First-principles data

double perovskite Sr₂CdWO₆ [P2₁/c] by r²SCAN -> me* 2.15 m_e
tetragonal barium hafnium tin oxide Ba₇HfSn₆O₂₁ [P4/mmm] by r²SCAN -> me* 0.29 m_e